r2SCAN gives a free-standing 0.76 nm thick (111) film of CoSi (P213) (12 atomic layers, unlike faces with the top one Co-terminated and cut 0.71 Å above the next Si layer, with 3 F atoms/nm² adsorbed in an ordered layer on the top face, 300 K, current along [10-1], by projection on atomic spheres) (remark: magnetic here, unlike the bulk, perhaps spuriously; functionals differ widely on its moments) a G_layer/G_total (ballistic, layer 6 from the top, Si) of 2.8 %, a G_layer/G_total (ballistic, layer 7 from the top, Co) of 22.4 %, a G_layer/G_total (ballistic, layer 8 from the top, Si) of 0.8 %, a G_layer/G_total (ballistic, layer 9 from the top, Co) of 6.2 %, a G_layer/G_total (ballistic, layer 10 from the top, Si) of 3.5 % and a G_layer/G_total (ballistic, layer 11 from the top, Co) of 19.8 %.